Calculated properties

Within r2SCAN ΔSCF on r2SCAN+rVV10 geometries, a surface O atom (bonded to H and Si, and to Al of the adsorbate; donating an H bond to O; 0.2 Å below the adsorbate-free surface's top heavy atom) beside the adsorbed product of the step O-AlMe2* + O3 → O-AlMe(CH2-OOOH)* (earlier: AlMe3 monomer binds at O-H and loses Me as CH4) on (101) face of alpha-cristobalite SiO$_2$ carrying 4.9 hydroxyls per square nanometre as single silanols (coverage 0.61 per nm²) (remark: its lab check passed, but had no case like this; the product may have lower forms) is found to have a binding energy E$_b$ of the oxygen 1s level with respect to the vacuum level of the surface without adsorbates (calibrated to one measured line) of 539.82 eV, an O 1s core-level shift with respect to the substrate line of 1.85 eV, an initial-state O 1s chemical shift referenced to the substrate signal of 1.64 eV and a screening component of the substrate-referenced oxygen 1s binding-energy shift of 0.21 eV. The etch step (*Si)3Si• + HBr(g) → (*Si)3SiBr + H(g) (the dangling bond taking Br from HBr) on Si(111) surface with each topmost Si atom bonded to one H atom (1.15 nm² cell) was studied in r2SCAN+rVV10, where its interatomic distance between the newly bonded Si and Br atoms in the product equals 2.26 Å. the aqueous reaction H3PO4 + Sn(OH)2(CH3)(OSn(OH)3) → Sn(OH)3(OP(O)(OH)2) + Sn(OH)3(CH3) (undissociated molecules at 1 mol/L in pure water, no explicit solvent) was studied in LC-ωPBE-D3(BJ)/SMD//B3LYP-D4 (remark: checked against only a few measurements), where its G(products) − G(reactants) at 25 °C equals -12.6 kJ mol⁻¹. Within r2SCAN+rVV10//rev-vdW-DF2, the H-transfer step from adsorbed CH$_3$CH$_2$CHCH$_2$ to the Ru(10$\bar{1}$1) surface, CH$_3$CH$_2$CHCH$_2$* → CH$_3$CHCHCH$_2$* + H* (remark: not checked against measurements) is found to have a ΔE$_{rxn}$ (species adsorbed separately) of -0.70 eV. Within HSE06 (relaxed in HSE06), an interstitial O$_2$ molecule in a-InGaO with In:Ga = 2:1 (at a site beside a void where it rests at charge 0 as a triplet O2 molecule, with O bonded to In at 2.60 Å, and O bonded to In at 2.54 Å, Fermi level at the conduction band minimum, against O2 gas) (remark: a learned potential made the glass; not checked against measurements, and a related check on crystals missed; without dispersion; one site in one model; includes a lasting rearrangement of the glass) is found to have a formation energy in charge state 0 of 0.78 eV, a formation energy in charge state -1 of -0.01 eV and a formation energy in charge state -2 of -0.94 eV. Within DLPNO-CCSD(T)/CBS//B3LYP-D4 plus ωB97M-V/SMD solvation, the aqueous oxidation of the Si-Si bond of Si(SiH3)2(OH)-SiH3 (a cluster model of silicon) by HO2⁻ (1 further explicit water, etchant at 1 mol/L, multistep oxidation) (remark: this method missed its lab check; with so few waters the separated reactants lie too high, so the etchant seems too reactive) is found to have an overall free-energy barrier ΔG‡ (25 °C, largest climb from the reactants or any earlier minimum) of 31.0 kJ mol⁻¹ and a log₁₀(k$_{TST}$/s⁻¹) per bond (25 °C, [etchant] = 1 M) of 7.4. The reaction O-H* + (O)2GaEt* → (O)3Ga* + C2H6 (later ligand exchange; following O-H* + GaEt3 → O-GaEt2* + C2H6 and then O-H* + O-GaEt2* → (O)2GaEt* + C2H6; the grafted Ga is bonded to two O and two OH of the surface) on hydroxylated β-Ga$_2$O$_3$(010) with a terminal-OH coverage of 5.8 per nm² and a bridging-OH coverage of 5.8 per nm² (1.37 nm² cell) was studied in r2SCAN+rVV10 (remark: this method missed its lab check on barriers), where its activation energy equals 1.53 eV and its reverse reaction barrier relative to the adsorbed product state equals 1.29 eV. Within r²SCAN, an In atom (bonded to 6 O at 2.07 to 2.45 Å) in amorphous oxide of In and Ga in the atomic ratio 1:1 (defect-free, quenched sample 2) (remark: such values missed their lab check, which had only other elements; a learned potential made the glass) is found to have a quadrupole coupling constant C_Q of ¹¹⁵In of -233 MHz and an EFG asymmetry parameter η of 0.47.